Simulation summary

MACE-MPA-0 (machine-learned potential) predicts that Ba2La4FeCo in R3m (2 + 2 superlattice) has a formation enthalpy of 0.04 eV per atom.
RPA@r²SCAN predicts that Cr2CN in No. 12 (2:2 superlattice) has a formation enthalpy of -0.28 eV per atom.
optPBE-vdW gives MnNiS2 in No. 115 a formation enthalpy of -0.58 eV per atom.
GGA-PBEsol predicts that BaAu2Al2 in No. 129 has a formation enthalpy of -0.62 eV per atom.
r²SCAN gives CrMoP2 in No. 187 (2:2 superlattice) a formation enthalpy of -0.52 eV per atom.
RPA@r²SCAN gives TiN (titanium mononitride) in No. 189 a formation enthalpy of -1.33 eV per atom. In experiments on TiN (NaCl type, Fm-3m), the formation enthalpy is -336 kJ/mol (298 K).
HSE predicts that CdInBiSe in No. 160 (remark: doubtful: it includes the strain energy of another functional's geometry) has a formation enthalpy of -0.36 eV per atom.
PET-OMAD-S (machine-learned potential) gives In2GaAlSb4 in No. 8 a formation enthalpy of -0.08 eV per atom.